WC predicts that SrAlN (P4/nmm) has a density of states within about 0.2 eV of the Fermi level of 0.191 states/eV per atom.

GGA-PBEsol gives In4AlSb5 (I-4) (remark: without LO-TO splitting) a highest zone-center phonon frequency of 291 cm-1.

rev-vdW-DF2 gives Cd4SnTe5 (I4/mmm) a lowest optical phonon at the zone centre (negative if imaginary) of 24.33 cm⁻¹.

MACE-MPA-0 (machine-learned potential) gives Mn$_{2}$CoSn (F-43m) (uniaxial strain ε = -2.4% along [111]) a lowest optical phonon at the zone centre (negative if imaginary) of 150.1 cm⁻¹.

GGA-PBEsol predicts that Li$_{3}$ClIBr (Cc) has a mean electron effective mass of 0.40 m_e.

AM05 gives InSnSb (P3m1) a density of states within about 0.4 eV of the Fermi level of 0.381 states/eV per atom.

optB86b-vdW predicts that W$_{4}$Si$_{3}$Ge (C2/m) has a density of states within about 0.2 eV of the Fermi level of 0.585 states/eV per atom.

PET-OMat-S (machine-learned potential) gives Mg3HfZr2Ni6 (Immm) a shear modulus (Hill average) of 49.11 GPa, a Young's modulus (Hill average) of 129.8 GPa, a highest zone-centre vibration of the computed cell of 295.6 cm⁻¹, an energy of mixing from MgZrNi2 and MgHfNi2 in the Fm-3m structure of 0.212 meV/atom, a Poisson's ratio (Hill average) of 0.321 and a longitudinal speed of sound in a polycrystal of 5.086 km/s.